wurtzite gallium nitride in P6₃mc, no. 186, pair made of substitutional manganese on the gallium site and a hydrogen interstitial (Mn_Ga–Hᵢ), charge 0, spin 5/2, about C3v symmetry, nucleus: Ga with 4 N at 1.90 to 1.96 Å, 3.28 Å from the atom with the most spin, mean of 6 alike
functional: HSE06
remark: the isotropic part lacks core polarization
principal ⁶⁹Ga hyperfine value (smallest in size): 13.0 MHz
principal ⁶⁹Ga hyperfine value (middle in size): 13.6 MHz
principal ⁶⁹Ga hyperfine value (largest in size): 15.8 MHz

amorphous mixed oxide of indium, gallium and zinc in the atomic proportions 2:1:2, O atom (bonded to 2 In and 1 Zn; 2.85 Å from the defect) at an O vacancy with one H 2.2 Å away (charge -1; as H on metal; the missing O was bonded to 2 In and 1 Zn; the metals nearest to the vacant site are Zn at 1.7 Å, In at 2.0 Å, In at 2.4 Å, Zn at 2.9 Å and Ga at 3.5 Å)
functional: r2SCAN
remark: such values missed their lab check; a learned potential made the glass; metals trap two of the electrons, and in HSE06 such forms are almost never as stable as charge +1
quadrupole coupling C_Q of ¹⁷O: 5.00 MHz
field-gradient asymmetry η: 0.41

initially clean Mo(100) with 1.3 F atoms added per nm², recoil ejection of F from the surface, fluorine at the very top of the slab, attached through 2 F–Mo bonds, recoiling perpendicularly outward, 0 K, 0.79 nm² cell
functional: r2SCAN
remark: this method missed its lab check on differences between elements' cohesive energies
frozen-atom removal energy (to take neutral F far away with every atom frozen): 5.52 eV

rutile germania in P4₂/mnm, no. 136, substitutional niobium on the germanium site (NbGe), global-minimum configuration found for each charge state
functional: r2SCAN
remark: the supercell may bias an open shell's anisotropy; not checked against measurements
lowest principal value of the elastic dipole (positive if it expands the crystal) (charge 0): 7.3 eV
middle principal value of the elastic dipole (positive if it expands the crystal) (charge 0): 14.5 eV
highest principal value of the elastic dipole (positive if it expands the crystal) (charge 0): 20.9 eV

the gas-phase abstraction TaCl5 + GeH3 → TaCl4 + GeH3Cl
functional: CCSD(T)//ωB97X-D3(BJ)
remark: the same calculation in ωB97M-V missed its lab check on activation energies; strong spin-orbit coupling is left out; its basis overbinds saddles with such heavy atoms, so the barrier is probably too low
activation enthalpy at 298 K (from separated reactants, doublet path): -28.0 kJ/mol

InAlP₂ in P-4m2, no. 115, manganese interstitial (Mnᵢ), Δμi = 0 for all elements, relative to the elemental phases
functional: HSE06
remark: a lower state may be missing; a hybrid suits this metal reservoir poorly; not checked against measurements
formation energy with Fermi level in mid gap: 0.78 eV
most stable charge with Fermi level in mid gap: 2 e
formation energy with Fermi level at valence band top (charge +2): -1.49 eV
formation energy with Fermi level at valence band top (charge +1): 0.06 eV
formation energy with Fermi level at valence band top (charge 0): 2.21 eV

amorphous indium-gallium oxide (3:1 In:Ga), O atom (bonded to 4 In; to 3 In and 1 Ga without the defect; 2.48 Å from the defect) at an O vacancy holding one H (charge +1; as H on metal; the missing O was bonded to 4 In; nearest metals In at 2.2 Å, In at 2.3 Å, In at 2.3 Å, In at 2.4 Å and In at 3.6 Å)
functional: r2SCAN
remark: such values missed their lab check; a learned potential made the glass
quadrupole coupling C_Q of ¹⁷O: 2.77 MHz
field-gradient asymmetry η: 0.82

baddeleyite-type hafnia, pair made of substitutional nitrogen on the oxygen site and substitutional nitrogen on the oxygen site (NO–NO), O sites: CN = 3 to Hf, d_avg = 2.08 Å, and CN = 3 to Hf, d_avg = 2.08 Å, M = 2 μB (q = +2), 1 μB (q = +1)
functional: DD-r²SCAN
remark: the spin is unsure; such values missed their lab check
emission width at 0 K (electron capture at charge +2): 0.56 eV

HfSiO4 in I41/amd, Pb on Si's site, with the pure elements as reservoirs
functional: rev-vdW-DF2 with HSE06 band edges
remark: not converged with the cell's size; not checked against measurements
formation energy with Fermi level in mid gap: 9.55 eV
most stable charge with Fermi level in mid gap: 0.00 e

I41/amd TiO₂ (anatase) as a freestanding (101) slab 6 cation layers thick, 2×1 supercell, non-passivated, 2 Gd_Ti and 1 V_O in each 39 Å² cell, dopants placed in the outermost cation layer
functional: one-shot HSE06 on r²SCAN+rVV10 orbitals and geometries
remark: not checked against measurements
solution energy (taking up bixbyite Gd2O3 and giving off rutile TiO2): 0.691 eV per Gd

amorphous indium-gallium oxide (2:1 In:Ga), O atom (of a hydroxyl; neighbours In at 2.10 Å (which has 6 O), In at 2.12 Å (6 O); H at 0.982 Å; 0.98 Å from the defect) at interstitial H (charge +1; as a hydroxyl; nearest metals In at 2.5 Å, In at 2.5 Å, In at 2.6 Å, In at 2.9 Å and Ga at 3.0 Å)
functional: r2SCAN
remark: such values missed their lab check; a learned potential made the glass; the sign means little, as η is near 1
quadrupole coupling C_Q of ¹⁷O: -4.94 MHz
field-gradient asymmetry η: 0.84

clean Si(001)-(2×1) surface, band of the Ge-B stretch of BH2 bonded to two Ge (the lower in wavenumber of 2 such; one mode per cell) at the reacting site after the step BH3(g) → BH2* + H* (at the two atoms of one dimer (bare Ge and bare Ge)), supercell cross-section 2.4 nm²
functional: PBEsol
remark: not checked against measurements; the product may have lower forms
infrared intensity (per cell, field normal to the surface): 0.0 km/mol